DFT results

[strained cells' levels (r²SCAN, without spin-orbit coupling)] Ge₄Te₃S (R3̄m), temperature: 600, bands: hse06, carriers: holes, doping: 19: holes' deformation potential = 3.0 eV
[strained cells' levels (r²SCAN, without spin-orbit coupling)] Cu₄WO₅ (I4̄), temperature: 600, bands: hse06, carriers: holes, doping: 19: holes' deformation potential = 1.9 eV
[strained cells' levels (r²SCAN, without spin-orbit coupling)] Ru₂InGa₄Al (Pnnm), temperature: 600, bands: hse06, carriers: holes, doping: 19: holes' deformation potential = 2.5 eV
[strained cells' levels (r²SCAN, without spin-orbit coupling)] TaRe5Te8 (P1), temperature: 600, bands: hse06, carriers: holes, doping: 19: holes' deformation potential = 1.8 eV
[strained cells' levels (r²SCAN, without spin-orbit coupling)] AgCu₂PSe₄ (Pmn2₁), temperature: 600, bands: hse06, carriers: holes, doping: 19: holes' deformation potential = 2.3 eV
[strained cells' levels (r²SCAN, without spin-orbit coupling)] Na₂MgSi (P4/nmm): holes' deformation potential = 1.8 eV
[strained cells' levels (r²SCAN, without spin-orbit coupling)] Mg17HgSi9 (R3), temperature: 300, bands: hse06, carriers: holes, doping: 19: holes' deformation potential = 2.5 eV
[strained cells' levels (r²SCAN, without spin-orbit coupling)] β-RuP₄ (P1̄), temperature: 600, bands: hse06, carriers: holes, doping: 19: holes' deformation potential = 1.0 eV
[strained cells' levels (r²SCAN, without spin-orbit coupling)] Au₂S (Pn3̄m), temperature: 600, bands: hse06, carriers: holes, doping: 19: holes' deformation potential = 2.9 eV
[strained cells' levels (r²SCAN, without spin-orbit coupling)] Cs2MgSnCl6 (Fm-3m), temperature: 600, bands: hse06, carriers: holes, doping: 19: holes' deformation potential = 4.1 eV
[strained cells' levels (r²SCAN, without spin-orbit coupling)] RaTe₃ (P4̄2₁m), temperature: 600, bands: hse06, carriers: holes, doping: 19: holes' deformation potential = 1.7 eV
[strained cells' levels (r²SCAN, without spin-orbit coupling)] Sc₂Au₃Sb₃ (Imm2), temperature: 300, bands: hse06, carriers: holes, doping: 19: holes' deformation potential = 2.5 eV
[strained cells' levels (r²SCAN, without spin-orbit coupling)] Sr₃BiN (P6₃/mmc), temperature: 600, bands: hse06, carriers: holes, doping: 19: holes' deformation potential = 1.7 eV
[strained cells' levels (r²SCAN, without spin-orbit coupling)] CdZn₂Te₃ (Cc), temperature: 600, bands: hse06, carriers: holes, doping: 19: holes' deformation potential = 2.1 eV
[strained cells' levels (r²SCAN, without spin-orbit coupling)] half-Heusler ZrIrAs (F-43m), temperature: 300, bands: hse06, carriers: holes, doping: 19: holes' deformation potential = 1.9 eV
[strained cells' levels (r²SCAN, without spin-orbit coupling)] B1 BaSe, temperature: 300, bands: hse06, carriers: holes, doping: 19: holes' deformation potential = 2.2 eV
[strained cells' levels (r²SCAN, without spin-orbit coupling)] Au₂SbAsTe₂ (Cc), temperature: 600, bands: hse06, carriers: holes, doping: 19: holes' deformation potential = 2.0 eV
[strained cells' levels (r²SCAN, without spin-orbit coupling)] HgInAlTe₄ (I4̄), temperature: 600, bands: hse06, carriers: holes, doping: 19: holes' deformation potential = 2.9 eV
[strained cells' levels (r²SCAN, without spin-orbit coupling)] CsPbSb (P3m1), temperature: 600, bands: hse06, carriers: holes, doping: 19: holes' deformation potential = 0.4 eV
[strained cells' levels (r²SCAN, without spin-orbit coupling)] Cu₂Ga₂Te₃Se (C2): holes' deformation potential = 2.3 eV
[strained cells' levels (r²SCAN, without spin-orbit coupling)] ScNiAs (F-43m), temperature: 300, bands: hse06, carriers: holes, doping: 19: holes' deformation potential = 2.2 eV
[strained cells' levels (r²SCAN, without spin-orbit coupling)] ZnWN2 (P63/mmc): holes' deformation potential = 3.4 eV
[strained cells' levels (r²SCAN, without spin-orbit coupling)] SrZn₂Sb₂ (Pnma), temperature: 300, bands: hse06, carriers: holes, doping: 19: holes' deformation potential = 2.5 eV
[strained cells' levels (r²SCAN, without spin-orbit coupling)] Cs₂PtIr₂Te₆ (P3̄1m), temperature: 300, bands: hse06, carriers: holes, doping: 19: holes' deformation potential = 2.8 eV